First-principles data

| Formula | Case | Method | Remark | Result |
|---|---|---|---|---|
| SiO₂(101) (α-cristobalite, 4.9 single silanols/nm²) | band of the bend of OH bonded to Hf (one mode per cell) at the reacting site after the step O-Hf(OMe)3* + H2O → O-Hf(OH)(OMe)2* + MeOH (earlier: Hf(OMe)4 monomer binds at O-H and loses OMe as MeOH), lateral cell size 1.6 nm² | PBEsol | not checked against measurements; the product may have lower forms; less sure, as it couples to atoms that were held; rough, from few k-points | IR band intensity per simulation cell (sum over both field directions parallel to the surface) 110 km/mol |
| amorphous InGaZnO4 with 6.9 OH per nm² | band of the bend of OH bonded to Ga (one mode per cell) at the reacting site before the step O-H* + Si2Cl6 → O-Si(SiCl3)Cl2* + HCl (SiCl3 = trichlorosilyl), 1.2 nm² cell | r²SCAN+rVV10 | not checked against measurements; one small patch, and a learned potential made the glass | IR intensity per cell with the field normal to the surface 15 km/mol |
| Si(100)-(2×1), with one H on each dimer atom | band of the C-N stretch of N bonded to C and Mo (mixed with the rock of CH3 bonded to C; skeletal bend at C bonded to three C and N; the 2nd highest in wavenumber of 3 such; one mode per cell) at the reacting site after the step Si-H* + Mo(NtBu)2(NMe2)2 → Si-Mo(NtBu)2(NMe2)* + HNMe2, 1.2 nm² cell | PBEsol | not checked against measurements; the product may have lower forms; rough, from few k-points | IR band intensity per simulation cell (sum over both field directions parallel to the surface) 230 km/mol |
| amorphous Si3N4 with 4.3 NH2 and 4.3 NH per nm² | band of the bend of NH bonded to Hf and Si (one mode per cell) at the reacting site after the step N-H* + Hf(NMe2)4 → N-Hf(NMe2)3* + HNMe2, 1.2 nm² cell | rev-vdW-DF2 | not checked against measurements; one small patch, and a learned potential made the glass; the product may have lower forms | IR intensity per cell with the field normal to the surface 26 km/mol |
| amorphous HfO2 with 6.7 OH per nm² | band of the bend of OH bonded to two Hf (the 2nd highest in wavenumber of 5 such; one mode per cell) at the reacting site before the step O-HfCl3* + H2O → O-HfCl2(OH)* + HCl (earlier: HfCl4 binds at O-H and loses Cl as HCl), 1.2 nm² cell | rev-vdW-DF2 | not checked against measurements; one small patch, and a learned potential made the glass | IR intensity per cell with the field normal to the surface 0.2 km/mol |
| (2×1)-O on Mo(110), 0.5 ML, threefold hollow adsorption | band of the rock of CH3 bonded to Si (mixed with the antisymmetric Si-C stretch of CH3 bonded to Si; the 2nd highest in wavenumber of 3 such; 2 modes per cell) at the reacting site after the step SiMe3(NMe2) → SiMe3* + NMe2*, lateral cell size 1.1 nm² | PBEsol | not checked against measurements; the product may have lower forms | IR intensity per cell with the field normal to the surface 18 km/mol |
| bare Ir(111) surface | band of the symmetric C-H stretch of CH3 bonded to Pt (3 modes per cell) at the reacting site after the step Pt(MeCp)Me3 → C9H15Pt* + H* (Pt(MeCp)Me3 dissociates at a C-H bond of the ring's methyl), lateral cell size 1.0 nm² | rev-vdW-DF2 | not checked against measurements; the product may have lower forms | IR intensity per cell with the field normal to the surface 22 km/mol |